{"compound": "Pt on Si's site near the interface of HfO2/SiO2 on Si0.75Ge0.25(001) strained to Si", "system": "3.1 Å into the Si0.75Ge0.25 from interface 1, the upper (001) face of Si0.75Ge0.25 against SiO2", "method": "HISS", "remark": "one site in one model; shallow levels aren't counted", "stable charge with the Fermi level at the VBM of Si0.75Ge0.25 [e]": 0.00, "stable charge with the Fermi level at the CBM of Si0.75Ge0.25 [e]": -1}
{"compound": "Au on Si's site near the interface of pseudomorphic Si0.75Ge0.25 on Si(001)", "system": "2.1 Å from interface 1 on the Si0.75Ge0.25 side, site with 4 Si neighbors", "method": "HISS", "remark": "one site in one model; shallow levels aren't counted", "stable charge with the Fermi level at the VBM of Si0.75Ge0.25 [e]": 1, "stable charge with the Fermi level at the CBM of Si0.75Ge0.25 [e]": -2}
{"compound": "interstitial H near the interface of SiO2 on relaxed Si0.75Ge0.25(001)", "system": "5.8 Å from interface 2 in a-SiO2, bonded to 1 O for q = +1 and to 1 Si for q = -1", "method": "HSE06", "remark": "one site in one model; shallow levels aren't counted; its depth differs with its charge", "stable charge with the Fermi level at the VBM of Si0.75Ge0.25 [e]": 1, "stable charge with the Fermi level at the CBM of Si0.75Ge0.25 [e]": -1}